{"formula": "UAl3", "sg": "Pm-3m", "case": "+2.25% uniaxial strain along [001]", "xc": "HSEsol", "remark": "not the ground state; doubtful; without LO-TO splitting", "highest Γ-point phonon frequency [cm^-1]": 281}
{"formula": "Nb2Ti3S2Se8", "sg": "P3m1", "case": "on the lattice of Nb2Sn3S2Se8", "xc": "r2SCAN+rVV10", "average DOS within approximately ±0.4 eV of the Fermi level [states/eV per atom]": 0.513}
{"formula": "CaAg₂GeS₄", "sg": "#121", "case": "-1.5% strain along the [001] axis, no transverse cell relaxation", "xc": "HSE06 hybrid DFT", "calculated minimum vertical band gap [eV]": 1.739, "strain energy per atom [meV atom⁻¹]": 1.194, "uniaxial stress (tension positive) [GPa]": -1.076}
{"formula": "ZnCdSe₄", "sg": "#14", "xc": "HSE06 hybrid DFT", "calculated band gap Eg [eV]": 1.59}
{"formula": "CsKNb₂O₆", "sg": "#38", "xc": "DFT (PBEsol)", "cell volume per atom [A^3/atom]": 13.8}
{"formula": "Ni₅Sn", "sg": "#155", "case": "ferromagnetic order", "xc": "DFT (PBEsol)", "unit-cell edge length a [Å]": 4.412, "lattice constant c [Å]": 12.55, "theoretical density [g/cm³]": 9.703, "mean NN distance [Å]": 2.506}
{"formula": "C₄H₆N₄O₃Se₂", "sg": "#2", "xc": "DFT-LDA", "calculated band gap Eg [eV]": 3.12}
{"formula": "CaSnS₂", "sg": "#129", "case": "initialized as orthorhombic Pmn2_1", "xc": "vdW-DF-cx", "elastic stiffness c33 [GPa]": 135.1, "elastic stiffness c44 [GPa]": 18.15, "energy relative to the P21/m phase [meV atom⁻¹]": 0.00, "VRH Poisson's ratio": 0.261, "longitudinal wave speed cL in a polycrystal [km s⁻¹]": 5.125, "speed of sound (shear waves, polycrystal) [km s⁻¹]": 2.914}
{"formula": "C₈H₇BrS₂", "sg": "#2", "xc": "rVV10", "enthalpy of formation [eV/atom]": -0.06}
{"formula": "ZnSn₂Se₃", "sg": "#71", "xc": "DFT (PBEsol)", "average DOS within approximately ±0.2 eV of the Fermi level [states/eV per atom]": 0.120}
{"formula": "C₂H₁₈CdN₂O₁₂S₂", "sg": "#2", "case": "P = 0.5 GPa", "xc": "rVV10", "electron band mass [mₑ]": 0.81}
{"formula": "YSc₃In₂N₆", "sg": "#38", "case": "under biaxial strain of -1.2% in the (001) plane", "xc": "DFT (PBEsol)", "cell volume per atom [A^3/atom]": 12.0}
{"formula": "PbZnSe₂", "sg": "#123", "xc": "WC", "average DOS within approximately ±0.2 eV of the Fermi level [states/eV per atom]": 0.227, "avg. Fermi velocity vF [10⁵ m/s]": 6.956}
{"formula": "UAs₂", "sg": "#62", "case": "under biaxial strain of +3.6% in the (100) plane", "xc": "r2SCAN meta-GGA", "total magnetic moment per atom [μB per atom]": 0.68}
{"formula": "LiAgPb₂S₃", "sg": "#8", "case": "at the lattice parameters of NaLiPb₂S₃", "xc": "rVV10", "calculated band gap Eg [eV]": 0.58}
{"formula": "NaZrPO5", "sg": "C2/c", "case": "+2.4% biaxial strain in the (001) plane", "xc": "HSE06 hybrid DFT", "optical absorption threshold at 10 per micron [eV]": 6.375, "reflectance at 589 nm [%]": 7.075, "index of refraction at 589 nm": 1.725, "k (589 nm)": 0.000, "index of refraction at 193 nm": 2.433, "k (193 nm)": 0.200}